[r2SCAN+U] BaCeI4 (C2/c, no. 15): sizes of spin moments (with spin-orbit coupling, Ce) = 1.38 μB
[r2SCAN+U] I8NaNpSn2 (P2/m, no. 10): sizes of spin moments (with spin-orbit coupling, Np) = 3.74 μB, net spin moment (with spin-orbit coupling) = 3.89 μB per formula unit
[r2SCAN+U] Ag3F6I2U (C2/m, no. 12): sizes of spin moments (with spin-orbit coupling, U) = 0.82 μB, net spin moment (with spin-orbit coupling) = 0.94 μB per formula unit
[r2SCAN+rVV10] Br8Na2PuTl (P2/m, no. 10): sizes of spin moments (with spin-orbit coupling, Pu) = 4.54 μB
[DFT-r2SCAN] K3NaPu2O6 (C2/m): sizes of spin moments (with spin-orbit coupling, Pu) = 3.44 μB, net spin moment (with spin-orbit coupling) = 7.71 μB per formula unit
[r2SCAN+rVV10] BaRbSe4U (I4mm, no. 107): sizes of spin moments (with spin-orbit coupling, U) = 1.17 μB
[r2SCAN+U] CaFeLaO6W (P1, no. 1): sizes of spin moments (with spin-orbit coupling, Fe) = 3.41 μB, sizes of spin moments (with spin-orbit coupling, W) = 0.38 μB
[DFT-r2SCAN] Mg2MnNpO8 (Cmmm, no. 65): sizes of spin moments (with spin-orbit coupling, Mn) = 2.09 μB, net spin moment (with spin-orbit coupling) = 1.99 μB per formula unit
[r2SCAN+rVV10] Bi3Th5 (P6_3/mcm, no. 193): sizes of spin moments (with spin-orbit coupling, Th) = 0.07 μB, net spin moment (with spin-orbit coupling) = 0.79 μB per formula unit
[DFT-r2SCAN] IrO5Sr2 (Pnma, no. 62): sizes of spin moments (with spin-orbit coupling, Ir) = 0.97 μB
[DFT-r2SCAN] Hf2TiInC (P4/mmm): sizes of spin moments (with spin-orbit coupling, Ti) = 0.39 μB
[DFT-r2SCAN] As2Ni7Sb2V (I4/mmm, no. 139): sizes of spin moments (with spin-orbit coupling, V) = 0.60 μB, net spin moment (with spin-orbit coupling) = 0.81 μB per formula unit
[DFT-r2SCAN] CaIrO8Zr2 (Cmmm, no. 65): sizes of spin moments (with spin-orbit coupling, Ir) = 0.95 μB
[DFT-r2SCAN] Fe3Th7 (P6_3mc, no. 186): sizes of spin moments (with spin-orbit coupling, Fe) = 0.96 μB
[DFT-r2SCAN] HfMnRh2 (P4/mmm): sizes of spin moments (with spin-orbit coupling, Mn) = 4.06 μB, sizes of spin moments (with spin-orbit coupling, Rh) = 0.40 μB, net spin moment (with spin-orbit coupling) = 4.77 μB per formula unit
[DFT-r2SCAN] MnPd14Te (Amm2, no. 38): sizes of spin moments (with spin-orbit coupling, Mn) = 4.17 μB, net spin moment (with spin-orbit coupling) = 1.40 μB per formula unit